DFT results

We ran r²SCAN+rVV10 on a single Ti adatom on monolayer h-BN under 3% of biaxial tension (remark: this method missed its lab check on metal adatoms) and found that its adsorption energy referenced to the isolated gas-phase atom (negative if bound) is -0.986 eV.
When a Zn atom (neighbours O at 1.94, 1.98 and 2.00 Å; H at 1.64 Å; nearest metal Zn at 2.74 Å; 1.64 Å from the defect) at an O vacancy holding one H (charge -1; as H on metal; the missing O was bonded to 2 In and 2 Zn; nearest metals Zn at 1.9 Å, In at 1.9 Å, Zn at 2.1 Å, In at 2.4 Å and Zn at 2.7 Å) in amorphous In-Zn oxide (In:Zn = 1:3) is calculated with LAK on r²SCAN geometries (remark: such values missed their lab check; a learned potential made the glass; it may ionize in a larger cell; metals trap two of the electrons, and in HSE06 such forms are almost never as stable as charge +1), the ⁶⁷Zn C_Q is -11.6 MHz and the EFG asymmetry parameter η is 0.39.
We ran r²SCAN+rVV10 on the band of the bend of OH bonded to Al (mixed with the Al-O stretch of OH bonded to Al; motion of the slab's own bonds; the higher in wavenumber of 2 such; one mode per cell) at the reacting site before the step O-H* + HfCl4 → O-HfCl3* + HCl on OH-terminated amorphous Al2O3 (7.2 OH nm⁻²) (1.1 nm² surface cell) (remark: such values missed their lab check in r2SCAN+rVV10; one small patch, and a learned potential made the glass; other bonds also changed, which the equation doesn't show) and found that its wave number (harmonic) is 743 cm-1.
We ran DFT-r2SCAN on a Mg–F defect pair (MgSi–FO) in low quartz (silica) (spin-polarized, total moment 0 μB at charge state +1 and 1 μB at charge state 0) (remark: it has rearranged away from the named sites; the spin is unsure; one charge would lose its carrier to a band) and found that its mass-weighted displacement ΔQ between charge states +1 and 0 is 13.29 amu^½ Å and its maximum ionic displacement between the +1 and 0 charge states is 1.53 Å.